DFT results

We ran HSE06 on a K atom occupying a Ga lattice site (KGa) in zinc-blende GaAs (F-43m) (q = -2, K displaced from the lattice site after relaxation) (remark: from a small supercell, whose images affect the defect strongly; rough, as an atom is too loosely held to be harmonic) and found that its K–As stretching force constant for the nearest As among the neighbors of K and of its initial site is 4.4 eV/Å² and its K–As bond-stretching force constant (2nd to 4th closest As atoms among the neighbours of K and of its original site) is 3.7 eV/Å².